Calculated properties

Crystal; Case; Theory; Remark; Standard Gibbs energy change (ΔG°, 25 °C) [kJ mol⁻¹]
aqueous conversion of [Hf(C2H4NO2)(OH)2(H2O)3]⁺ (pentagonal bipyramidal, singlet, ligand bound by 1 amine N and 1 carboxyl O) to [Hf(C2H4NO2)(OH)2(H2O)4]⁺ (dodecahedral, singlet, ligand bound by 1 amine N and 1 carboxyl O); "balanced by liquid water; ligand, in any protonation state: glycinate"; ωB97M-V/SMD//B3LYP-D4 with 12 explicit outer waters and a learned potential's vibrations; "not checked against measurements; unsure by about 10 kJ/mol"; 19.0
aqueous conversion of [Co(C2H7NO)2(H2O)2]³⁺ (octahedral, singlet, ligand bound by 2 alcohol OH and 2 amine N, protonated at coordinated alcohol O ×2) to [Co(C2H7NO)2(H2O)4]³⁺ (octahedral, singlet, ligand bound by 2 amine N, protonated at alcohol O ×2); "balanced by liquid water; ligand, in any protonation state: ethanolamine"; LC-ωPBE-D3(BJ)/SMD//B3LYP-D4 with no outer waters; not checked against measurements; 50.1
aqueous conversion of [Ga(C6H12NO4)(H2O)2]²⁺ (octahedral, singlet, ligand bound by 2 alcohol OH, 1 amine N and 1 carboxyl O, protonated at coordinated alcohol O ×2) to [Ga(C6H12NO4)(H2O)3]²⁺ (octahedral, singlet, ligand bound by 1 alcohol OH, 1 amine N and 1 carboxyl O, protonated at alcohol O and coordinated alcohol O); "balanced by liquid water; ligand, in any protonation state: bicinate"; LC-ωPBE-D3(BJ)/SMD//B3LYP-D4 with no outer waters; not checked against measurements; 14.8
aqueous conversion of [Pb(C6H4O7)(H2O)]²⁻ (distorted seesaw, singlet, ligand bound by 1 alcohol O and 2 carboxyl O) to [Pb(C6H4O7)]²⁻ (trigonal pyramidal, singlet, ligand bound by 1 alcohol O and 2 carboxyl O); "balanced by liquid water; ligand, in any protonation state: citrate"; ωB97M-V/SMD//B3LYP-D4 with no outer waters; not checked against measurements; -2.3
aqueous conversion of [Mo(C2H4NO2)(OH)3(H2O)] (distorted octahedral, triplet, ligand bound by 1 amine N and 1 carboxyl O) to [MoO(C2H4NO2)(OH)(H2O)] (trigonal bipyramidal, singlet, ligand bound by 1 amine N and 1 carboxyl O); "balanced by liquid water; ligand, in any protonation state: glycinate"; r2SCAN-D4/SMD//B3LYP-D4 with no outer waters; not checked against measurements; 34.3
aqueous conversion of [VO(C4H4O6)(H2O)3] (distorted octahedral, doublet, ligand bound by 1 alcohol O and 1 carboxyl O, protonated at alcohol O and carboxyl O) to [VO(C4H4O6)(H2O)2] (square pyramidal, doublet, ligand bound by 1 alcohol O and 1 carboxyl O, protonated at alcohol O and carboxyl O); "balanced by liquid water; ligand, in any protonation state: L-tartrate"; r2SCAN-D4/SMD//B3LYP-D4 with no outer waters; not checked against measurements; -1.4
the aqueous conversion of [Hf(H2P2O7)(OH)2(H2O)4] (capped trigonal prismatic, singlet, ligand bound by 1 phosphoryl O, protonated at phosphoryl O ×2) to [Hf(H2P2O7)(OH)2(H2O)3] (pentagonal bipyramidal, singlet, ligand bound by 2 phosphoryl O, protonated at phosphoryl O ×2); "balanced by liquid water; ligand, in any protonation state: pyrophosphate"; ωB97M-V/SMD//B3LYP-D4 with no outer waters; not checked against measurements; -11.5
aqueous conversion of [TaO(C5H7O2)2(OH)] (distorted octahedral, singlet, ligand bound by 4 carbonyl O) to [TaO(C5H7O2)(C5H8O2)(OH)2] (octahedral, singlet, ligand bound by 3 carbonyl O, protonated at carbonyl O); "balanced by liquid water; ligand, in any protonation state: acetylacetonate"; r2SCAN-D4/SMD//B3LYP-D4 with no outer waters; not checked against measurements; 25.8
aqueous conversion of [Ru(SO4)2(OH)(H2O)3]²⁻ (octahedral, doublet, ligand bound by 2 sulfuryl O) to [Ru(SO4)2(OH)(H2O)2]²⁻ (octahedral, doublet, ligand bound by 3 sulfuryl O); "balanced by liquid water; ligand, in any protonation state: sulfate"; PBE0-D3(BJ)/SMD//B3LYP-D4 with no outer waters; not checked against measurements; 10.6
aqueous conversion of [WO2(H2SiO4)(H3SiO4)(OH)(H2O)]²⁻ (octahedral, singlet, ligand bound by 2 O, protonated at O ×5) to [WO2(H2SiO4)(H3SiO4)(OH)]²⁻ (octahedral, singlet, ligand bound by 3 O, protonated at O ×5); "balanced by liquid water; ligand, in any protonation state: silicate"; ωB97M-V/SMD//B3LYP-D4 with 12 explicit outer waters and a learned potential's vibrations; "not checked against measurements; unsure by about 10 kJ/mol"; 14.0
the aqueous conversion of [Mn(H3SiO4)(OH)(H2O)4] (octahedral, sextet, ligand bound by 1 O, protonated at O ×3) to [Mn(H3SiO4)(OH)(H2O)2] (tetrahedral, sextet, ligand bound by 1 O, protonated at O ×3); "balanced by liquid water; ligand, in any protonation state: silicate"; r2SCAN-D4/SMD//B3LYP-D4 with no outer waters; not checked against measurements; 14.4
aqueous conversion of [Hf(C2H4NO2)(OH)(H2O)4]²⁺ (pentagonal bipyramidal, singlet, ligand bound by 1 O on N and 1 carbonyl O, protonated at amide N) to [Hf(C2H4NO2)(OH)(H2O)5]²⁺ (dodecahedral, singlet, ligand bound by 1 O on N and 1 carbonyl O, protonated at amide N); "balanced by liquid water; ligand, in any protonation state: acetohydroxamate"; ωB97M-V/SMD//B3LYP-D4 with 12 explicit outer waters and a learned potential's vibrations; "not checked against measurements; unsure by about 10 kJ/mol"; 8.0
the aqueous conversion of [Fe(C2H8N2)3]³⁺ (octahedral, doublet, ligand bound by 6 amine N) to [Fe(C2H8N2)2(C2H9N2)(OH)]³⁺ (octahedral, doublet, ligand bound by 5 amine N, protonated at amine N); "balanced by liquid water; ligand, in any protonation state: ethylenediamine"; LC-ωPBE-D3(BJ)/SMD//B3LYP-D4 with no outer waters; not checked against measurements; 38.0
the aqueous conversion of [Ce(C2H3O2)2(H2O)6]²⁺ (bicapped square antiprismatic, singlet, ligand bound by 4 carboxyl O) to [Ce(C2H3O2)2(H2O)6]²⁺ (dodecahedral, singlet, ligand bound by 2 carboxyl O); ligand, in any protonation state: acetate; PBE0-D3(BJ)/SMD//B3LYP-D4 with no outer waters; not checked against measurements; -9.9
aqueous conversion of [Ga(C7H4O3)(H2O)4]⁺ (octahedral, singlet, ligand bound by 1 carboxyl O and 1 phenolic O) to [Ga(C7H5O3)(OH)(H2O)4]⁺ (octahedral, singlet, ligand bound by 1 carboxyl O, protonated at phenolic O); "balanced by liquid water; ligand, in any protonation state: salicylate"; PBE0-D3(BJ)/SMD//B3LYP-D4 with no outer waters; not checked against measurements; 21.0